## Te (Pm$\bar{3}$m), biaxially strained by -1.5% in the (110) plane
DFT (PBEsol) results
average DOS within approximately ±0.2 eV of the Fermi level: 0.555 states/eV per atom
average in-plane stress (tensile positive): -1.257 GPa

## cubic BaNbO$_3$
TPSS results
average DOS within approximately ±0.2 eV of the Fermi level: 0.249 states/eV per atom

## In2 S2 Te1 (I4/mmm)
DFT (PBE) results
average DOS within approximately ±0.2 eV of the Fermi level: 0.848 states/eV per atom

## B3 In1 N2 P2 (P$\bar{6}$m2)
rev-vdW-DF2 results
average DOS within approximately ±0.2 eV of the Fermi level: 0.069 states/eV per atom

## Au1 Cd1 Pb8 (C222), at the lattice parameters of AuCdIn$_8$
RPBE results
remark: doubtful
average DOS within approximately ±0.2 eV of the Fermi level: 0.385 states/eV per atom

## Ce3 Tl1 (Pm$\bar{3}$m), biaxially strained by +3% in the (001) plane
DFT (r2SCAN) results
average DOS within approximately ±0.2 eV of the Fermi level: 1.655 states/eV per atom
average electron speed at the Fermi level: 0.958 10⁵ m/s
near-E$_F$ spin polarization: 71.21 %
maximum spin magnetic moment on a single atom: 1.341 Bohr magnetons

## Cr3 Fe3 Sn2 (Amm2)
DFT (PBE) results
average DOS within approximately ±0.2 eV of the Fermi level: 0.826 states/eV per atom
near-E$_F$ spin polarization: 13.97 %
maximum spin magnetic moment on a single atom: 2.030 Bohr magnetons

## Ni3 Pt1 (Pmmm), uniaxial strain ε = +1.6% along [010]
DFT (PBE) results
average DOS within approximately ±0.2 eV of the Fermi level: 1.548 states/eV per atom
near-E$_F$ spin polarization: -69.73 %
maximum spin magnetic moment on a single atom: 0.674 Bohr magnetons

## Hf2 S1 Se2 Te1 (P3m1)
optB86b-vdW results
average DOS within approximately ±0.2 eV of the Fermi level: 0.196 states/eV per atom

## full-Heusler MnCo$_2$Ge
PW91 results
average DOS within approximately ±0.2 eV of the Fermi level: 0.314 states/eV per atom
average electron speed at the Fermi level: 5.195 10⁵ m/s
near-E$_F$ spin polarization: 95.62 %
maximum spin magnetic moment on a single atom: 3.124 Bohr magnetons
measured: ordered moment 3.61 μB (for Mn, spin moment, neutron scattering)

## As1 Ga2 P4 Sb3 (R3m)
DFT (PBE) results
average DOS within approximately ±0.2 eV of the Fermi level: 0.171 states/eV per atom

## 1T-TaS$_2$, P = 4 GPa
r2SCAN+rVV10 results
average DOS within approximately ±0.2 eV of the Fermi level: 0.461 states/eV per atom
average electron speed at the Fermi level: 5.718 10⁵ m/s

## AlB2-type HfB$_2$
DFT (PBE) results
average DOS within approximately ±0.2 eV of the Fermi level: 0.097 states/eV per atom
Hill shear modulus: 243.5 GPa
isotropic Young's modulus in the Voigt–Reuss–Hill (VRH) scheme: 553.2 GPa
C11: 598.3 GPa
C12: 67.64 GPa
C13: 126.1 GPa
measured: shear modulus 228 GPa, Young's modulus 500 GPa (AlB2 type)

## Mn1 P1 Se3, 2D sheet
optB86b-vdW results
remark: not the ground state
average DOS within approximately ±0.2 eV of the Fermi level: 0.420 states/eV per atom
near-E$_F$ spin polarization: 57.22 %
maximum spin magnetic moment on a single atom: 3.984 Bohr magnetons

## Al1 La2 O6 Ru1 (P4/mmm)
DFT (PBE) results
average DOS within approximately ±0.2 eV of the Fermi level: 0.281 states/eV per atom
Hill shear modulus: 73.98 GPa
isotropic Young's modulus in the Voigt–Reuss–Hill (VRH) scheme: 196.8 GPa
C11: 275.8 GPa
C12: 167.5 GPa
C13: 119.7 GPa

## rhombohedral Sb, P = 1.5 GPa
PBE+SOC results
remark: doubtful
average DOS within approximately ±0.2 eV of the Fermi level: 0.103 states/eV per atom

## Hf1 W1 (P4/mmm)
DFT (PBEsol) results
average DOS within approximately ±0.2 eV of the Fermi level: 1.023 states/eV per atom
average electron speed at the Fermi level: 4.821 10⁵ m/s

## Ge3 Ni1 Pd5 (Amm2)
DFT (PBEsol) results
average DOS within approximately ±0.2 eV of the Fermi level: 0.237 states/eV per atom

## Te3 V2 (R$\bar{3}$), biaxially strained by -1% in the (0001) plane
DFT-LDA results
average DOS within approximately ±0.2 eV of the Fermi level: 1.208 states/eV per atom
near-E$_F$ spin polarization: 69.60 %
maximum spin magnetic moment on a single atom: 1.823 Bohr magnetons

## Ag1 Co1 Ta1 Zn1 (P4mm), P = 8 GPa
DFT (PBEsol) results
average DOS within approximately ±0.2 eV of the Fermi level: 0.796 states/eV per atom

## Zr$_2$CS MAX phase, P = 5 GPa
DFT-LDA results
average DOS within approximately ±0.2 eV of the Fermi level: 0.187 states/eV per atom

## MnFeTe2, sheet, -2% uniaxial strain in its plane, at right angles to a shortest lattice vector
DFT (PBEsol) results
average DOS within approximately ±0.2 eV of the Fermi level: 0.604 states/eV per atom
near-E$_F$ spin polarization: 50.44 %
maximum spin magnetic moment on a single atom: 2.085 Bohr magnetons
strain energy E$_s$: 0.189 meV atom⁻¹
uniaxial stress (tension positive): -0.071 N/m

## Ta1 W2 (Fmmm), at the lattice parameters of W$_2$Mo
DFT-LDA results
average DOS within approximately ±0.2 eV of the Fermi level: 0.423 states/eV per atom
average electron speed at the Fermi level: 8.492 10⁵ m/s

## C2 I2 La1 Y1 (Cm), biaxially strained by +3.6% in the (001) plane, cell otherwise fixed
PBE+D3(BJ) results
average DOS within approximately ±0.2 eV of the Fermi level: 0.312 states/eV per atom
strain energy E$_s$: 15.66 meV atom⁻¹
average in-plane stress (tensile positive): 2.819 GPa

## C2 Ti1 (P6/mmm), at the lattice parameters of TiB$_2$
DFT (PBEsol) results
average DOS within approximately ±0.2 eV of the Fermi level: 0.415 states/eV per atom
average electron speed at the Fermi level: 6.552 10⁵ m/s

## P1 W1 (P6$_3$mc)
DFT (PBE) results
average DOS within approximately ±0.2 eV of the Fermi level: 0.662 states/eV per atom

## AuIn (P4/mmm)
DFT (PBEsol) results
average DOS within approximately ±0.2 eV of the Fermi level: 0.261 states/eV per atom
average electron speed at the Fermi level: 13.23 10⁵ m/s

## C1 Cr2 N1 Nb2 (P4mm), uniaxial strain ε = -4.5% along [100]
DFT-LDA results
average DOS within approximately ±0.2 eV of the Fermi level: 0.393 states/eV per atom
strain energy E$_s$: 33.55 meV atom⁻¹
uniaxial stress (tension positive): -22.47 GPa

## Au1 Cu2 O4 Sb1 (P2/m)
RPBE results
average DOS within approximately ±0.2 eV of the Fermi level: 0.562 states/eV per atom

## SrNb2C2 (P2/m), +1% biaxial strain in the (010) plane
DFT (r2SCAN) results
average DOS within approximately ±0.2 eV of the Fermi level: 0.511 states/eV per atom
strain energy E$_s$: 3.328 meV atom⁻¹
average in-plane stress (tensile positive): 2.855 GPa

## B1 Ni6 Si2 (P$\bar{6}$2m), +1.6% strain along the [0001] axis, no transverse cell relaxation
DFT (PBEsol) results
average DOS within approximately ±0.2 eV of the Fermi level: 0.439 states/eV per atom
strain energy E$_s$: 1.871 meV atom⁻¹
uniaxial stress (tension positive): 3.745 GPa

## C15 NbCo2 (Fd-3m)
LAK results
average DOS within approximately ±0.2 eV of the Fermi level: 1.435 states/eV per atom